Calculated properties

The fluorine-nitrogen pair (F_i–N_O) in α-quartz O2Si (P3221) (net spin moment: 1 μB for charge +1, 0 μB for charge 0) was studied in HISS + one-dimensional multiphonon theory with HSE06 coupling (remark: such values missed their lab check badly, and real capture can be far faster), where its hole capture cross section by direct multiphonon emission at 300 K for the defect in charge state 0 equals 1.4e-16 cm².